compound; case; method; remark; result
amorphous SiO₂ network averaging 1/6 OH group per Si atom (model stoichiometry Si₃₆O₇₅H₆); one Kr atom, at one cell's bottleneck, in a ring of 12 Si and 12 O atoms, centred 2.28 Å from the nearest atom of the undisturbed glass, closest contact Kr to O 2.83 Å; transition-state theory on r2SCAN+rVV10; "not checked against measurements; the glass is a bond-switching model; may hold only below about 10^5 Pa; uncertain by an order of magnitude or more; a real film may be far more permeable"; decadic logarithm of the gas permeability coefficient in mol·m⁻¹·s⁻¹·Pa⁻¹ for that cell at infinite dilution and 25 °C -25.2
amorphous phase of Si₂N₂O; one H2O molecule, at one cell's bottleneck, in a ring of 7 Si, 5 N and 2 O atoms, centred 1.89 Å from the nearest atom of the undisturbed glass, closest contact H to O 1.29 Å; transition-state theory on r2SCAN+rVV10; "not checked against measurements; a learned potential made the glass; for the intact gas, which may also react with the glass; uncertain by an order of magnitude or more; a real film may be far more permeable"; "decadic logarithm of the gas permeability coefficient in mol·m⁻¹·s⁻¹·Pa⁻¹ for that cell at infinite dilution and 200 °C -46.7; decadic logarithm of the gas permeability coefficient in mol·m⁻¹·s⁻¹·Pa⁻¹ for that cell at infinite dilution and 400 °C -37.8; decadic logarithm of the gas permeability coefficient in mol·m⁻¹·s⁻¹·Pa⁻¹ for that cell at infinite dilution and 900 °C -28.7"
hydrogenated amorphous silicon nitride (SiN:H) with 20% H (modelled as Si44N62H26); one H2O molecule; transition-state theory on r2SCAN+rVV10; "not checked against measurements; the glass is a bond-switching model; may hold only below about 10^1 Pa; for the intact gas, which may also react with the glass; may be too low, as a cell with no path isn't counted; uncertain by an order of magnitude or more; a real film may be far more permeable; in some cells the gas reacts beyond the saddle"; base-10 logarithm of the dilute-gas permeability P in mol/(m s Pa) at 25 °C, median across 4 cells -38.5
Si₂₂C₂₂O₃₃H₆₆ supercell representing low-k OSG (SiCOH) with one terminal methyl per Si; one Ar atom; transition-state theory on r2SCAN on r2SCAN+rVV10 geometries; "not checked against measurements; the glass is a bond-switching model; uncertain by an order of magnitude or more; a real film may be far more permeable; in some cells the top is approximate, as no saddle converged, or the gas only turns or shifts at the saddle, or one of the path's saddles is unconfirmed, so the barrier may be too low"; "base-10 logarithm of the dilute-gas permeability P in mol/(m s Pa) at 25 °C, median across 5 cells -21.5; base-10 logarithm of the dilute-gas permeability P in mol/(m s Pa) at 200 °C, median across 5 cells -18.6; base-10 logarithm of the dilute-gas permeability P in mol/(m s Pa) at 400 °C, median across 5 cells -17.1"
organosilicate glass (SiCOH) with two methyl groups to three Si (modelled as Si27C18O45H54); one N2 molecule; transition-state theory on PBE0-D3(BJ) on r2SCAN+rVV10 geometries; "not checked against measurements; the glass is a bond-switching model; uncertain by an order of magnitude or more; a real film may be far more permeable; in some cells the top is approximate, as no saddle converged, or the gas only turns or shifts at the saddle, or what the saddle joins is unconfirmed, or one of the path's saddles is unconfirmed, so the barrier may be too low"; "base-10 logarithm of the dilute-gas permeability P in mol/(m s Pa) at 25 °C, median across 5 cells -18.0; base-10 logarithm of the dilute-gas permeability P in mol/(m s Pa) at 200 °C, median across 5 cells -16.6; base-10 logarithm of the dilute-gas permeability P in mol/(m s Pa) at 400 °C, median across 5 cells -15.8"
a-SiOCN (11 at.% H, Si₄₀O₄₀N₁₈C₁₀H₁₄ supercell); one N2 molecule, at one cell's bottleneck, in a ring of 9 Si, 2 C, 4 N and 3 O atoms, centred 1.93 Å from the nearest atom of the undisturbed glass, closest contact N to H 2.42 Å; transition-state theory on r2SCAN+rVV10; "not checked against measurements; the glass is a bond-switching model; for the intact gas, which may also react with the glass; uncertain by an order of magnitude or more; a real film may be far more permeable"; "decadic logarithm of the gas permeability coefficient in mol·m⁻¹·s⁻¹·Pa⁻¹ for that cell at infinite dilution and 25 °C -34.2; decadic logarithm of the gas permeability coefficient in mol·m⁻¹·s⁻¹·Pa⁻¹ for that cell at infinite dilution and 200 °C -27.2; decadic logarithm of the gas permeability coefficient in mol·m⁻¹·s⁻¹·Pa⁻¹ for that cell at infinite dilution and 400 °C -23.6"
silicon (amorphous, hydrogenated, 10 at.% H, cell formula H₁₂Si₁₀₈); one H2O molecule; transition-state theory on rev-vdW-DF2 on r2SCAN+rVV10 geometries; "not checked against measurements; a learned potential made the glass; for the intact gas, which may also react with the glass; uncertain by an order of magnitude or more; a real film may be far more permeable; in some cells the gas is partly an ion, which semilocal DFT favours, or a lower path may be missing, or what the saddle joins is unconfirmed, or one of the path's saddles is unconfirmed, so the barrier may be too low"; "base-10 logarithm of the dilute-gas permeability P in mol/(m s Pa) at 200 °C, median across 5 cells -42.7; base-10 logarithm of the dilute-gas permeability P in mol/(m s Pa) at 400 °C, median across 5 cells -34.7"
amorphous Si4O5N2; one Cl2 molecule; transition-state theory on rev-vdW-DF2 on r2SCAN+rVV10 geometries; "not checked against measurements; a learned potential made the glass; for the intact gas, which may also react with the glass; uncertain by an order of magnitude or more; a real film may be far more permeable"; "base-10 logarithm of the dilute-gas permeability P in mol/(m s Pa) at 25 °C, median across 5 cells -62.1; base-10 logarithm of the dilute-gas permeability P in mol/(m s Pa) at 200 °C, median across 5 cells -45.3; base-10 logarithm of the dilute-gas permeability P in mol/(m s Pa) at 400 °C, median across 5 cells -36.7; base-10 logarithm of the dilute-gas permeability P in mol/(m s Pa) at 900 °C, median across 5 cells -27.9"
amorphous SiO_x (x = 1.75) in a supercell of composition Si₄₀O₇₀; one H2O molecule, at one cell's bottleneck, in a ring of 8 Si and 7 O atoms, centred 2.43 Å from the nearest atom of the undisturbed glass, closest contact H to O 1.85 Å; transition-state theory on r2SCAN+rVV10; "not checked against measurements; the glass is a bond-switching model; uncertain by an order of magnitude or more; a real film may be far more permeable"; "decadic logarithm of the gas permeability coefficient in mol·m⁻¹·s⁻¹·Pa⁻¹ for that cell at infinite dilution and 200 °C -15.5; decadic logarithm of the gas permeability coefficient in mol·m⁻¹·s⁻¹·Pa⁻¹ for that cell at infinite dilution and 400 °C -15.3; decadic logarithm of the gas permeability coefficient in mol·m⁻¹·s⁻¹·Pa⁻¹ for that cell at infinite dilution and 900 °C -15.0"
amorphous silicon oxyfluoride (SiOF) whose F atomic fraction is 7% (represented by Si₃₆F₈O₆₈); one HCl molecule; transition-state theory on r2SCAN+rVV10; "not checked against measurements; the glass is a bond-switching model; uncertain by an order of magnitude or more; a real film may be far more permeable"; "base-10 logarithm of the dilute-gas permeability P in mol/(m s Pa) at 200 °C, median across 5 cells -21.9; base-10 logarithm of the dilute-gas permeability P in mol/(m s Pa) at 400 °C, median across 5 cells -19.8; base-10 logarithm of the dilute-gas permeability P in mol/(m s Pa) at 900 °C, median across 5 cells -17.6"
phosphorus-doped oxide (PSG) with 1 P per 8 Si (Si₃₂P₄O₇₄ cell); one Xe atom, at one cell's bottleneck, in a ring of 8 Si and 8 O atoms, centred 1.81 Å from the nearest atom of the undisturbed glass, closest contact Xe to O 2.74 Å; transition-state theory on r2SCAN+rVV10; "not checked against measurements; the glass is a bond-switching model; uncertain by an order of magnitude or more; a real film may be far more permeable"; "decadic logarithm of the gas permeability coefficient in mol·m⁻¹·s⁻¹·Pa⁻¹ for that cell at infinite dilution and 25 °C -59.5; decadic logarithm of the gas permeability coefficient in mol·m⁻¹·s⁻¹·Pa⁻¹ for that cell at infinite dilution and 200 °C -42.8; decadic logarithm of the gas permeability coefficient in mol·m⁻¹·s⁻¹·Pa⁻¹ for that cell at infinite dilution and 400 °C -34.3; decadic logarithm of the gas permeability coefficient in mol·m⁻¹·s⁻¹·Pa⁻¹ for that cell at infinite dilution and 900 °C -25.7"
hydrogenated a-SiCN containing 21 atom % H (Si₄₆N₃₂C₂₆H₂₈ supercell); one NH3 molecule, at one cell's bottleneck, in a ring of 9 Si, 3 C and 6 N atoms, centred 1.9 Å from the nearest atom of the undisturbed glass, closest contact H to H 1.66 Å; transition-state theory on r2SCAN+rVV10; "not checked against measurements; the glass is a bond-switching model; may hold only below about 10^0 Pa; for the intact gas, which may also react with the glass; uncertain by an order of magnitude or more; a real film may be far more permeable"; decadic logarithm of the gas permeability coefficient in mol·m⁻¹·s⁻¹·Pa⁻¹ for that cell at infinite dilution and 25 °C -38.4